DFT-HSE06 predicts that SnNi₂S₃ (P-3m1) (remark: doubtful) has a formation energy of -0.53 eV per atom.
HSE12s predicts that ordered Ta₀.₁₂₅Nb₀.₈₇₅N (P-6m2) has a theoretical band gap of 0.00 eV.
DFT-r2SCAN predicts that a neutral phosphorus-site vacancy (site 5 of 6) in In₃GaAl₂P₆ (Cm) (36-atom cell, from the pure elements) has a formation energy of 3.04 eV.
DFT-r2SCAN gives La₂IrAg (11-20) (R-3m) (4.2 Å film) a work function of 3.00 eV.
DFT-r2SCAN predicts that MoZnInF₆ (11-20) (P312) (8.2 Å film) has a net magnetic moment of 0.33 μB per atom.
r2SCAN+SOC gives RuIn₂ (P4/mmm) a density of states within about 0.4 eV of the Fermi level of 0.449 states/eV per atom.
DFT-PBEsol predicts that BaCa₃Sb₂O (I4mm) (remark: doubtful: two programs disagree under PBEsol) has a mean electronic relative permittivity of 9.508 and a long-wavelength refractive index (mean over directions) of 3.084.
DFT-PBEsol predicts that P substituting for S (site 5 of 5) in Cd3Zn2S5 (R3m) (5% P) (remark: doubtful) has a net spin moment of the cell of 0.340 μB and a largest spin moment on one atom of 0.068 μB.
DFT-r2SCAN predicts that a neutral Al vacancy (site 4 of 6) in Al6NP4As (Pm) (48-atom cell) (remark: doubtful: the moment doesn't fit the electron count, so bands are partly filled on this k-mesh) has a net spin moment of the cell of 1.963 μB and a largest spin moment on one atom of 0.374 μB.
SG4 predicts that Zr5C4N (C2/m) has a density of states within about 0.4 eV of the Fermi level of 0.181 states/eV per atom.
r2SCAN+rVV10 gives PbCdOCl2 (P21/c) a formation energy of -1.43 eV per atom.
DFT-r2SCAN gives La₄InGa₂ (10-11) (R-3m) (13.4 Å film) a mean distance to the nearest neighbour of 3.113 Å, a distance between the film's outermost nuclei of 12.54 Å and a shortest distance between two atoms of 3.031 Å.
TASK gives an aluminum substitutional on silicon (site 2 of 2) in LuSi₂NbO₈ (I-4) (1 in 8) a net spin moment of the cell of 1 μB and a largest spin moment on one atom of 0.078 μB.
MACE-MPA-0 (machine-learned potential) predicts that MgYPt₂Si₂ (P-3m1) has an elastic constant C44 of 40.04 GPa, a Poisson's ratio (Hill average) of 0.295, a longitudinal speed of sound in a polycrystal of 4.466 km/s, a transverse speed of sound in a polycrystal of 2.409 km/s and an elastic Debye temperature of 308.5 K.
DFT-r2SCAN gives the (11-20) surface of Ru3RhPt2 (P3m1) (5.4 Å film) a work function of 4.84 eV.
DFT (LDA) predicts that ZrFePd4 (F-43m) has a net magnetic moment of 0.54 μB per atom.
DFT-r2SCAN predicts that Tl₂HgSe₂ (010) (Pbam) (22.8 Å film) has a mean distance to the nearest neighbour of 2.716 Å, a distance between the film's outermost nuclei of 21.43 Å and a shortest distance between two atoms of 2.438 Å.
DFT-PBEsol gives a neutral titanium-on-aluminum antisite defect in TiAgAl₂ (P4/mmm) (32-atom cell) a density of states within about 0.4 eV of the Fermi level of 0.574 states/eV per atom.
r2SCAN+D3(BJ) predicts that a gallium substitutional on zinc in SrZn₂O₃ (Immm) (1 in 18) has a substitution energy of 0.43 eV.
DFT-r2SCAN gives the (100) surface of Hg2Zn3S2Te3 (Imm2) (8.4 Å film) a surface energy of 0.20 J/m².
DFT-r2SCAN gives the neutral germanium self-interstitial in YMn₂Ge₂ (I4/mmm) (25-atom cell) a largest shift of a host atom of 0.688 Å.
DFT-HSE06 predicts that a neutral Pd vacancy (site 2 of 2) in Ca5Pd2Ge (Fmmm) (32-atom cell) has a density of states within about 0.4 eV of the Fermi level of 0.468 states/eV per atom.
DFT-PBEsol predicts that the (10-10) surface of ReB2-type WB2 (P63/mmc) (7.6 Å film) has a density of states within about 0.2 eV of the Fermi level of 0.289 states/eV per atom.
BEEF-vdW predicts that a neutral iridium-site vacancy in LaTi₂Ir₂ (I4/mmm) (25-atom cell, from the pure elements) (remark: doubtful: it includes the strain energy of another functional's geometry) has a formation energy of 3.78 eV.
rVV10 predicts that Nb substituting for Ta in TaSn3S7Se (P3m1) (1 in 4) has a substitution energy of -0.11 eV.
r2SCAN+SOC predicts that a neutral Mg interstitial in SrMg8Zn4 (C2/m) (26-atom cell) has a density of states within about 0.4 eV of the Fermi level of 0.332 states/eV per atom.
DFT-r2SCAN predicts that Ca₂LaCu (P4mm) has a density of states within about 0.4 eV of the Fermi level of 1.054 states/eV per atom.
HSEsol predicts that Be₂SnPbSb₄ (I-4) has a theoretical band gap of 0.00 eV.
AM05 gives LaYAsSb (R3m) a density of states within about 0.2 eV of the Fermi level of 0.153 states/eV per atom and a mean Fermi velocity of 5.706 10⁵ m/s.
DFT-PBEsol gives K₂BC₃N₃ (Fdd2) a volume of 17.6 Å³ per atom.
r2SCAN+SOC gives a neutral platinum-site vacancy (5-fold site) in La₂Pt₃AgSn₄ (P-4m2) (30-atom cell) a density of states within about 0.4 eV of the Fermi level of 0.453 states/eV per atom.
r2SCAN+SOC gives Zr₂S₃ (010) (C2/m) (21.4 Å film) (remark: doubtful: it includes the strain energy of another functional's geometry) a surface energy of 0.74 J/m².